MnP-type NiSi(010) / about 10 Å of melt-quenched TiN / MnP-type NiSi(010) junction, lowest-energy of 3 small samples, layers listed bottom to top, close-packed rows parallel by r2SCAN meta-GGA (remark: a learned potential made the glass) => net Bader charge per unit area on the bottom NiSi layer -1.5 e/nm², σ_Bader(TiN) 0.4 e/nm², net Bader charge per unit area of the upper NiSi 1.1 e/nm²